{"compound": "CaMg5As4", "space_group": "P-3m1, #164", "system": "under biaxial strain of -4.5% in the (10-10) plane", "method": "r2SCAN-L", "volume [Å³/atom]": 20.7}
{"compound": "Al2SSe2", "space_group": "Imm2, #44", "method": "DFT (r2SCAN)", "volume [Å³/atom]": 24.4}
{"compound": "Ir2PbGe", "space_group": "P-6m2, #187", "method": "r2SCAN+SOC", "volume [Å³/atom]": 18.6}
{"compound": "CsCl-type cobalt monosilicide", "system": "under biaxial strain of -0.75% in the (001) plane", "method": "DFT (PBEsol)", "volume [Å³/atom]": 10.5}